Computed values

- TaCr$_2$B$_6$ (P6/mmm): r²SCAN modulus of rigidity (G) 215 GPa, E 502 GPa, Poisson's ratio σ 0.17, crystallographic density D$_x$ 7.71 g cm⁻³, bulk modulus −V(∂P/∂V) 248 GPa, universal anisotropy index A^U 0.21
- NbFeNiRu (Pmmm): r²SCAN modulus of rigidity (G) 91.0 GPa, E 240 GPa, Poisson's ratio σ 0.32, crystallographic density D$_x$ 9.59 g cm⁻³, bulk modulus −V(∂P/∂V) 215 GPa, universal anisotropy index A^U 0.92
- Pt2AuB2 (I4/mmm): r²SCAN modulus of rigidity (G) 65.2 GPa, E 175 GPa, Poisson's ratio σ 0.34, crystallographic density D$_x$ 15.7 g cm⁻³, bulk modulus −V(∂P/∂V) 188 GPa, universal anisotropy index A^U 0.92
- GaSF (P3m1): r2SCAN+rVV10 modulus of rigidity (G) 21.2 GPa, E 54.0 GPa, Poisson's ratio σ 0.27, crystallographic density D$_x$ 3.51 g cm⁻³, bulk modulus −V(∂P/∂V) 34.1 GPa, universal anisotropy index A^U 1.7